DFT results

AM05 run on V-Cu compound V3Cu2 in No. 139, P = 3 GPa finished: DOS near EF (about ±0.2 eV) = 0.719 states/eV per atom
DFT-PBEsol run on Ca3Cd2 in P-3m1, on the lattice of Ca3Ag2 finished: DOS near EF (about ±0.2 eV) = 0.703 states/eV per atom, Drude ħω_p (rms average over x, y and z) = 2.391 eV, ωp (basal plane) = 2.141 eV, free-carrier plasma energy in the c direction = 2.826 eV, direction-averaged ρλ = 32.62 10⁻¹⁶ Ω m², ρ0λ within the basal plane = 37.80 10⁻¹⁶ Ω m²
MS2 run on YHfB4 (yttrium hafnium boride) in No. 71 finished: DOS near EF (about ±0.2 eV) = 0.199 states/eV per atom
PBEsol+SOC run on Mo2IrRh in P4/mmm, +1.6% biaxial strain in the (001) plane finished: DOS near EF (about ±0.2 eV) = 0.541 states/eV per atom, average band velocity magnitude at EF = 6.552 10⁵ m/s
DFT-PBEsol run on Ga3InN3As in No. 8, +1% isotropic strain within the (010) plane finished: DOS near EF (about ±0.2 eV) = 0.079 states/eV per atom, strain energy per atom = 2.283 meV atom⁻¹, mean biaxial stress (tension positive) = 2.431 GPa
DFT-HSE06 run on Pd-Cu-Zn compound PdCuZn in No. 107, at the lattice parameters of PdAuZn finished: DOS near EF (about ±0.2 eV) = 0.287 states/eV per atom, average band velocity magnitude at EF = 9.040 10⁵ m/s
AM05 run on Nb-V-Mo compound Nb3VMo4 in No. 123 finished: DOS near EF (about ±0.2 eV) = 0.627 states/eV per atom
DFT-PBEsol run on Ba2ZnSbO6 in Fm-3m finished: DOS near EF (about ±0.2 eV) = 0.952 states/eV per atom, shear modulus (VRH average) = 39.84 GPa, Young's modulus (Voigt–Reuss–Hill average) = 107.0 GPa, elastic stiffness coefficient c11 = 143.9 GPa, elastic stiffness coefficient c12 = 98.45 GPa, elastic stiffness coefficient c44 = 58.02 GPa
WC run on GdFe2Si2 (gadolinium iron silicide) in No. 139 finished: DOS near EF (about ±0.2 eV) = 0.919 states/eV per atom, spin polarisation of the electronic states near the Fermi level = 0.64 %, highest spin magnetic moment among all atomic sites = 6.952 μ_B
DFT (LDA) run on Y2AsSe in No. 59 finished: DOS near EF (about ±0.2 eV) = 0.279 states/eV per atom
DFT-r2SCAN run on CrB-type NbB in Cmcm, +4.5% biaxial strain in the (010) plane, other dimensions held finished: DOS near EF (about ±0.2 eV) = 0.231 states/eV per atom, average band velocity magnitude at EF = 5.494 10⁵ m/s, strain energy per atom = 89.13 meV atom⁻¹, mean biaxial stress (tension positive) = 25.10 GPa
OFR2 run on ordered Sn0.4Si0.4Ge0.2 in No. 160 finished: DOS near EF (about ±0.2 eV) = 0.029 states/eV per atom
r²SCAN+SOC run on Ti2CuGe in P4/mmm, on the lattice of Ti2CuSn finished: DOS near EF (about ±0.2 eV) = 0.946 states/eV per atom
DFT-PBEsol run on MgMn2NAs in Cmcm finished: DOS near EF (about ±0.2 eV) = 0.886 states/eV per atom
HISS run on Y2C (yttrium carbide) in No. 63 finished: DOS near EF (about ±0.2 eV) = 0.459 states/eV per atom
r²SCAN+D3(BJ) run on TiHf2Se3Te3 in No. 156, +3% strain applied along the [11-20] axis finished: DOS near EF (about ±0.2 eV) = 0.200 states/eV per atom, strain energy per atom = 6.313 meV atom⁻¹, axial stress under uniaxial loading (tensile positive) = 2.545 GPa